DFT results

Within r2SCAN, Co2Mg3La4 (P2/m, no. 10) is found to have a bare plasma frequency ω_pl of 2.03 eV, a root-mean-square Fermi velocity of 2.28 ×10⁵ m/s, a ρ·λ of 29.4 ×10⁻¹⁶ Ω m², a smallest intraband plasma frequency of 1.66 eV, a largest principal plasma frequency of 2.24 eV and a resistivity–mean free path product along the best axis of 23.9 ×10⁻¹⁶ Ω m². Ga2Te3 (Cc, no. 9) was studied in r²SCAN+rVV10, where its hole effective mass at 8° from the c* axis equals 0.17 m_e, its b-axis hole mass m_h,b equals 0.92 m_e and its valence-band hole effective mass at an angle of 8° to a equals 2.3 m_e. In the lab, Ga2Te3 (α, cubic, F-43m) shows a hole mass of 0.23 m_e.